Simulation summary

At the r²SCAN+rVV10 level, a C atom (in C5H14OSbSiTe; bonded to 3 H and C) of the adsorbed product of the step O-Sb(OEt)2* + Te(SiMe3)2 → O-Sb(OEt)(Te(SiMe3))* + SiMe3(OEt) (earlier: Sb(OEt)3 binds at O-H and loses OEt as EtOH) on α-cristobalite SiO<sub>2</sub>(101) slab with single (Q3) silanols at a coverage of 4.9 nm⁻² (coverage 0.61 per nm²) (remark: the product may have lower forms) shows a d(C–H) of 1.09 Å, a bond distance R(C–C) of 1.51 Å and a height along the surface normal, measured from the adsorbate-free slab's topmost heavy atom of 1.5 Å.

At the optB86b-vdW on r²SCAN geometries level, a Cr<sub>i</sub> center in TiTaN<sub>2</sub> (I4<sub>1</sub>/amd) (an ordered alloy) (remark: not checked against measurements) shows a dissolution energy of Cr, referenced to bulk Cr of 6.21 eV.

At the transition-state theory on r²SCAN+rVV10 level, the reaction Si-O + CH3OH → Si-OCH3 + H-O of one molecule with one Si-O bond in amorphous Si<sub>42</sub>C<sub>10</sub>O<sub>64</sub> cell representing H-free SiOC with 9 at.% C (at one 1.67 Å bond picked as typical, with the attacked Si bonded to 3 O and 1 C, and the leaving O to 2 Si at an angle of 131° to the bond) (remark: not checked against measurements; the glass is a bond-switching model; other bonds change too; may be several orders of magnitude too high; no tunnelling or back reaction) shows a decadic logarithm of the rate in s⁻¹, normalised per bond, with the dissolved molecules in equilibrium with 1 bar of gas at 25 °C of -28.8.

At the HSE06 ΔSCF on r²SCAN geometries level, a Ga atom (neighbours O at 1.87, 1.95, 2.00 and 2.02 Å; H at 1.69 Å; nearest metal Ga at 2.99 Å; 1.69 Å from the defect) at an O vacancy holding two H (charge 0; as two H on metals; the missing O was bonded to 2 Ga and 1 Zn; nearest metals Ga at 1.7 Å, Ga at 1.9 Å, Zn at 2.0 Å, Ga at 3.0 Å and Ga at 3.2 Å) in Ga-Zn-O in the amorphous phase (Ga:Zn at. ratio 5:1) (remark: not checked against measurements; a learned potential made the glass) shows a ΔBE(Ga 2p) relative to the Ga mean in the defect-free film of -0.39 eV.